Calculated properties

[r2SCAN with HSE06 band edges] rhombohedral TiBaO₃, silicon interstitial defect (Siᵢ), chemical potentials referenced to the elemental phases (remark: a lower state may be missing; not checked against measurements): defect formation enthalpy with the Fermi energy at midgap = -0.26 eV, defect charge state q (EF at midgap) = 4 e
[r2SCAN with a full core hole] amorphous Ga-Zn-O with Ga:Zn = 2:1, O atom (neighbours Ga at 1.83 Å (which has 4 O), Ga at 1.85 Å (4 O), Zn at 1.97 Å (4 O); 3.06 Å from the defect) at an O vacancy (charge +2; the missing O was bonded to 3 Ga; nearest metals Ga at 2.7 Å, Ga at 2.7 Å, Ga at 3.3 Å, Zn at 3.3 Å and Ga at 3.3 Å) (remark: such values missed their lab check; a learned potential made the glass): O K-edge XANES onset shift (same atom, with defect minus without) = -0.11 eV, centre-of-gravity shift of the O K-edge absorption spectrum with respect to the same atom in the defect-free cell = 0.02 eV
[r2SCAN on r2SCAN+rVV10 geometries] freestanding anatase (I41/amd) TiO₂ (101) slab with 4 cation layers, 2×1 periodicity, each surface with 1 × (3 O swapped for 2 N) per 39 Å² cell (remark: not checked against measurements): surface energy per unit area (mean of both faces, relative to the crystal and free NH3 and H2O at 0 K) = 2.76 J m⁻², energy to replace 3 O of the bare film with 2 N, using NH₃ and producing H₂O (negative if favored) = 5.047 eV, unsigned vacuum potential jump ΔV_vac between opposite faces = 0.00 eV
[spin-polarized r2SCAN+rVV10 on geometries relaxed without spin] a shorted capacitor of polar (Pca21) ZrO2 (001) between RuAl(110) electrodes, 8 cation planes thick, CsCl-type RuAl strained to fit the film, abrupt single-domain model, polarization counted from cubic fluorite, polarized from bottom to top, with one O moved from the film's outermost layer into the electrode at the bottom interface, one per 80 Å², neutral cell (remark: the same calculation in r2SCAN+rVV10 missed its lab check): reaction energy for oxygen transfer from the film into the electrode = 2.24 eV
[PBEsol on r2SCAN geometries] fluorinated m-HfO₂(-111) (18.3 F/nm²), one impact of a neutral 25 eV Cl atom, normal incidence, b(F) = 1.14 Å and b(Hf) = 1.30 Å, with F 1.0 Å above and Hf 0.5 Å below the top, Ts = 0 K (remark: not checked against measurements; one trajectory, not a mean; too near zero to tell its sign): E(relaxed slab) + E(departed species at rest) − E(initial slab) − E(free projectile) = 0.01 eV
[r2SCAN+rVV10] isolated slab with 8 metal-atom layers built from bulk antipolar Pbca ZrO₂ in the (201) orientation, reference cell for hkl: 10.1 × 5.3 × 5.1 Å, adsorbate loading per face: 6 H₂O per 75 Å² (remark: not checked against measurements): surface stress σs parallel to the 5.26 Å side of the cell (+ tensile, − compressive) = -0.01 N/m, surface stress f⊥ (perpendicular to the 5.26 Å cell edge, positive for tension) = -0.09 N/m, absolute shear surface stress along the 5.26 Å lattice vector = 0.00 N/m
[r2SCAN] diffusion of the substitutional Zn–Ni-vacancy pair along the Σ3 (112)[1-10] STGB of CsCl-type NiAl (remark: not checked against measurements; a path might leave an antisite behind; a lower path may exist): migration energy barrier in the [1-10] direction = 2.41 eV, migration energy barrier in the [11-1] direction = 3.07 eV, lowest-direction migration energy relative to bulk = -0.42 eV, migration barrier in the easiest direction minus the bulk's, plus the segregation energy = -0.85 eV
[r2SCAN+rVV10] a rearranged form of hydroxylated hexagonal La2O3(0001), with OH, after replacing 5.0 OH per nm² by Br, 1.20 nm² cell (remark: a rebuilt layer, which a real surface needn't reach): mean net atomic charge (Bader) before modification, surface La that gains 2 added Br neighbors = 2.15 e, mean Bader charge of surface La bonded to 2 added Br, after modification = 2.10 e, mean La–O back-bond length before modification, for back bonds that stay intact, surface La bonded to 2 of the added Br = 2.492 Å, mean La–O back-bond length after modification, intact back bonds of surface La bonded to 2 added Br = 2.543 Å
[r2SCAN on HSE06 geometries] cubic MgO in Fm-3m, No. 225, iron-for-magnesium substitution (Fe_Mg), charge -1, spin 3/2, about D2h symmetry, nucleus: O with 5 Mg at 2.00 to 2.08 Å and 1 Fe at 2.23 Å, 2.23 Å from the atom with the most spin, mean of 4 alike (remark: the sign means little, as η is near 1): ¹⁷O quadrupole coupling constant = -0.34 MHz
[LAK on r2SCAN geometries] InN:S (P6_3mc, N_S = 4.5×10²⁰ cm⁻³, substitutional on 1.39% of the N sublattice), periodically repeated neutral dopants, lattice constants fixed at the undoped r2SCAN values, no SOC (remark: not checked against measurements): height of the Fermi level above the conduction band bottom for rigid-band doping of the pure crystal to the same free-electron density = 1.178 eV, electronic density of states at EF from the undoped band structure, rigidly filled with the same number of conduction electrons = 1e+21 per eV per cm³
[r2SCAN+rVV10] clean AlN(10-10) surface, surface N atom (bonded to 2 Al, and to C of the adsorbate; 0.1 Å above the adsorbate-free surface's top heavy atom; one of 2 alike) beside reacted hexafluorobutadiene (split into 3 × F (on Al) and C4F3 (on Al and N)), surface coverage 1.08 nm⁻² (remark: other products may be lower): min. N-Al bond distance = 1.88 Å, max. N-Al bond distance = 1.93 Å, N–C(ads) bond length = 1.27 Å
[LAK on r2SCAN geometries] amorphous In-Zn-O with In:Zn = 5:1, In atom (bonded to 5 O at 2.07 to 2.20 Å), defect-free, melt-quenched sample 3 (remark: such values missed their lab check, which had only other elements; a learned potential made the glass; the sign means little, as η is near 1): nuclear quadrupole interaction constant C_Q(¹¹⁵In) = -128 MHz
[HSE06 ΔSCF on r2SCAN+rVV10 geometries] bare α-Al₂O₃ (0001) substrate, surface Al atom (bonded to 3 O, and to Br of the adsorbate; 0.4 Å above the adsorbate-free surface's top heavy atom; one of 3 alike) beside intact adsorbed TiBr4, surface coverage 0.73 nm⁻² (remark: its lab check passed, but had no case like this; partly dissociated, with a bond stretched by over 18%): aluminum 2p3/2 core-electron binding energy shift (ΔCEBE) from the same level in the substrate = 0.33 eV
[r2SCAN] tetragonal HfSiO₄ in I4₁/amd, No. 141, vacancy-fluorine pair (V_O–F_O), net charge -1 e: 2-atom average of the O net atomic charge (Bader) at 3.8 Å from the defect center = -1.48 e, 2-atom average of the O net atomic charge (Bader) at 3.9 Å from the defect center = -1.48 e, atoms-in-molecules (AIM) charge of one oxygen atom 4.0 Å from the defect's center = -1.49 e, atoms-in-molecules (AIM) charge of one silicon atom 4.0 Å from the defect's center = 2.92 e, 2-atom average of the O net atomic charge (Bader) at 4.2 Å from the defect center = -1.47 e, atoms-in-molecules (AIM) charge of one oxygen atom 4.4 Å from the defect's center = -1.45 e
[PBEsol] S transport along the Σ5 (001) twist grain boundary in fcc Cu (remark: the same calculation in r2SCAN missed its lab check; may depend on the cell's width): Ea along [310], with any defect formation energy included = 0.70 eV, Ea along [-130], with any defect formation energy included = 0.70 eV, activation energy in the easiest direction minus the bulk value = -0.92 eV, activation energy of the triple product sδD_gb minus that of bulk diffusion (easiest direction) = -1.55 eV
[a mean-field microkinetic model on RPBE//rev-vdW-DF2 (worse than guessing on published processes)] MoCl₄/SiH₄/H₂ thermal ALD of MoSi₂ on Si-terminated hexagonal MoSi₂(10-11), doses: 10 Pa for 2 s then 100 Pa for 10 s then 100 Pa for 10 s, with 5 s purges (remark: this model missed its lab check; some by-products' volatility is assumed; saturation is unsure, as dense layers rebuild the surface; self-limited growth, off the film's composition; the amount may depend on the film's assumed reach): net Mo loading per cycle at T = 300 °C = 3.7 atoms/nm², net Si loading per cycle at T = 300 °C = 2.5 atoms/nm²
[optB88-vdW on rev-vdW-DF2 geometries] bare Pd(111), ordered monolayer of the phosphonic acid C4H11O3P (R-PO(OH)2 → RPO3H* + ½ H2, R = butyl) (remark: not checked against measurements; r2SCAN+rVV10's magnetism here may be an artefact; a small difference, which magnifies errors): reaction energy per additional molecule as coverage goes from 3.81 to 4.36 nm⁻² (negative if favourable) = -0.9 eV, reaction energy per additional molecule as coverage goes from 4.36 to 5.09 nm⁻² (negative if favourable) = -0.7 eV
[harmonic transition-state theory on r2SCAN+rVV10//rev-vdW-DF2] surface reaction Rh(CH₂CHCH₂)₃_ads → Rh(CH₂CHCH₂)₂(CH₂CHCH)_ads + H_ads on Rh(211) with 7.9 × 10¹⁴ cm⁻² of preadsorbed O, supercell area of 1.78 nm² (remark: the same calculation in rev-vdW-DF2 missed its lab check on clean surfaces' barriers; the slab's lower magnetic state isn't used; may be too fast, as any rise to the separated fragments isn't counted): log10(kf/s⁻¹) at 200 °C = 10.6, log10(kf/s⁻¹) at 300 °C = 11.0, log10(kf/s⁻¹) at 400 °C = 11.2, decadic logarithm of the reactive sticking coefficient at 300 °C in the absence of blocking by the layer = 0.0
[r2SCAN on r2SCAN+rVV10 geometries] 2H-WSe2 (P63/mmc) with Re on 3.12% of the W sites (5.0×10²⁰ cm⁻³), bulk layered crystal, periodic array of neutral dopants, at the undoped r2SCAN+rVV10 lattice, site symmetry mm2, no spin-orbit coupling (remark: not checked against measurements; another form is close in energy, and other methods may prefer it): ratio of doped to pristine conduction band velocity where EF would lie with one electron per dopant, corrected for the array's zone folding = 0.92, spectral weight retained by the unfolded CB at the energy that one electron per dopant would fill it to = 75 %, Re-projected weight of the conduction band at the EF expected for one electron per dopant = 10 %, conduction-band character from the original atom on the dopant site before substitution, at the one-electron-per-dopant Fermi level = 2.4 %
[r2SCAN+rVV10] a-La₂Si₂O₇, reaction Si-O + HF → Si-F + H-O of one molecule with one Si-O bond, at one 1.64 Å bond picked for a low product, with the attacked Si bonded to 4 O, and the leaving O to 1 Si and 2 La at angles of 96° and 108° to the bond, at the transition state (remark: a learned potential made the glass; other bonds change too; the highest of 2 saddles; a higher saddle may lie on the way): atoms-in-molecules (AIM) charge on the Si undergoing attack = 3.21 e, AIM charge on the departing oxygen atom = -1.47 e, atoms-in-molecules (AIM) net charge of the molecule's fluorine = -0.88 e, q_Bader(transferred H) = 0.67 e
[rev-vdW-DF2] reaction Hf(NH3)Cp2* → Hf(NH2)Cp2* + H* on Hf/N-terminated HfN(100) (remark: this method missed its lab check; the barrier may be far too high, as the path may not begin at the reactant's lowest pose; DFT didn't follow the whole path): forward activation barrier from the adsorbed reactant = 1.24 eV
[r2SCAN] (210) cubic Mo surface in Im-3m, No. 229, 15.5 Å thick slab, stepped cleavage, 3.15 × 14.09 Å surface cell, Mo atom 0.66 Å below the topmost atom (remark: r2SCAN probably overstates the clean faces' magnetism): Bader charge = -0.13 e, nearest-neighbor Mo-Mo distance = 2.547 Å
[r2SCAN on HSE06 geometries] ZrHfO₄ in Pc, No. 7, nitrogen-gallium pair (N_O–Ga_Hf), polar orthorhombic phase, Hf and Zr in alternate (001) planes, charge -1, spin 1/2, on the O site with 2 Hf and 1 Zr at a mean 2.11 Å, about C1 symmetry, nucleus: Zr with 6 O at 2.02 to 2.31 Å and 1 N at 2.25 Å, 2.25 Å from the atom with the most spin (remark: this charge is never the stable one; the isotropic part lacks core polarization; in a test radical the isotropic part was over 25% off the all-electron value): ⁹¹Zr dipolar hyperfine term T (A∥ = a_iso + 2T) = -0.75 MHz
[HSE06 on r2SCAN geometries] amorphous In-Zn-O with In:Zn = 1:2, O atom (bonded to 1 In and 3 Zn; 2.68 Å from the defect) at an O vacancy (charge +2; the missing O was bonded to 4 Zn; nearest metals Zn at 2.0 Å, Zn at 2.4 Å, Zn at 2.8 Å, Zn at 2.8 Å and Zn at 3.1 Å) (remark: such values missed their lab check; a learned potential made the glass; includes a lasting rearrangement of the glass): nuclear quadrupole coupling constant C_Q of ¹⁷O = 2.04 MHz